Simulation summary

TiNiCu [I4mm] | r2SCAN meta-GGA | net magnetic moment 0.00 μB/atom
Sc₃Ga₄ [Immm] | r2SCAN meta-GGA (remark: the magnetic order is undecided) | net magnetic moment 0.00 μB/atom
Sr₃Cu₂Sc₂O₅S₂ [I4/mmm] | r2SCAN meta-GGA | net magnetic moment 0.00 μB/atom
NiPd₂ [I4/mmm] | r2SCAN meta-GGA | net magnetic moment 0.54 μB/atom
MgZrGa2 [P4/mmm] | r2SCAN meta-GGA | net magnetic moment 0.00 μB/atom
Y2Hf2N3 [R-3m] | r2SCAN meta-GGA | net magnetic moment 0.00 μB/atom
Hf₂ZnN [P6₃/mmc] | r2SCAN meta-GGA | net magnetic moment 0.00 μB/atom
eta-Hf3N2 [R-3m] | r2SCAN meta-GGA | net magnetic moment 0.00 μB/atom
MnFeAl4 [P4/mmm] | r2SCAN meta-GGA | net magnetic moment 0.00 μB/atom
Ti₄N [P2/m] | r2SCAN meta-GGA | net magnetic moment 0.00 μB/atom
CaWN3 [C2/m] | r2SCAN meta-GGA | net magnetic moment 0.00 μB/atom
SrAs2P [C2/m] | r2SCAN meta-GGA | net magnetic moment 0.00 μB/atom
KBa₃N [P6₃/mmc] | r2SCAN meta-GGA | net magnetic moment 0.00 μB/atom
FeCo₃Ge [Cmcm] | r2SCAN meta-GGA | net magnetic moment 1.51 μB/atom
Sc₄GaTe₃ [Pm3̄m] | r2SCAN+rVV10 | net magnetic moment 0.00 μB/atom
HfMoP [P6̄2m] | r2SCAN meta-GGA | net magnetic moment 0.00 μB/atom